PBE+D3(BJ) gives SiGeN2O (Cc, No. 9) (uniaxial [100] strain of +2%) a calculated band gap of 3.49 eV.
PBE0@PBE gives W3MoO12 (Amm2, No. 38) (uniaxial [010] strain of -2.4%) a calculated band gap of 2.59 eV.